crystal	system	functional	remark	oxygen-17 isotropic hyperfine coupling (HFC) [MHz]	principal value of A(¹⁷O) with the smallest magnitude [MHz]	¹⁷O HFC tensor principal value of intermediate magnitude [MHz]	principal ¹⁷O hyperfine coupling constant of largest magnitude [MHz]
amorphous oxide with a metal composition of In:Ga:Zn = 1:1:4	O atom (neighbours Zn at 1.91 Å (which has 3 O), Zn at 1.97 Å (4 O), Zn at 2.01 Å (4 O), Zn at 2.03 Å (3 O); 2.7 Å from the defect) at an O vacancy (charge +1; the missing O was bonded to 4 Zn; nearest metals Zn at 1.9 Å, Zn at 2.1 Å, Zn at 2.3 Å, Zn at 3.1 Å and In at 3.5 Å)	HSE06 on r²SCAN geometries	not checked against measurements; a learned potential made the glass; this form is never the stable one in HSE06	-96.0	-79.0	-79.0	-130
amorphous oxide with a metal composition of In:Ga:Zn = 5:1:6	O atom (neighbours Ga at 1.89 Å (which has 3 O), Zn at 1.99 Å (4 O), Zn at 2.02 Å (4 O), Zn at 2.11 Å (4 O); 3.04 Å from the defect) at an O vacancy (charge +1; the missing O was bonded to 1 In, 1 Ga and 1 Zn; nearest metals Ga at 1.8 Å, Zn at 2.1 Å, In at 2.4 Å, Zn at 3.3 Å and Zn at 3.8 Å)	LAK on r²SCAN geometries	not checked against measurements; a learned potential made the glass; it may ionize in a larger cell; this form is never the stable one in HSE06	-69.2	-57.6	-58.0	-92.0
a-InGaZnO4 (cooling rate 3 K/ps)	O atom (neighbours Ga at 1.95 Å (which has 4 O), Zn at 1.98 Å (4 O), Ga at 2.06 Å (5 O), Zn at 2.11 Å (4 O); H at 2.26 Å; 2.26 Å from the defect) at interstitial H (charge 0; as H on metal; nearest metals Zn at 1.8 Å, Ga at 2.1 Å, Ga at 2.4 Å, Ga at 2.6 Å and Ga at 3.3 Å)	HSE06 on r²SCAN geometries	a learned potential made the glass; the structure isn't a minimum in HSE06; this form is never the stable one in HSE06	-46.0	-21.0	-21.0	-96.0
amorphous InZnO_x (In/Zn = 1/1)	O atom (neighbours Zn at 1.97 Å (which has 4 O), Zn at 1.99 Å (5 O), In at 2.21 Å (6 O), In at 2.29 Å (6 O); 2.65 Å from the defect) at interstitial H (charge 0; as H on metal; nearest metals Zn at 1.8 Å, Zn at 1.8 Å, Zn at 2.9 Å, Zn at 3.1 Å and In at 3.6 Å)	LAK on r²SCAN geometries	a learned potential made the glass; this form is never the stable one in HSE06	-21.0	-8.4	-8.5	-46.1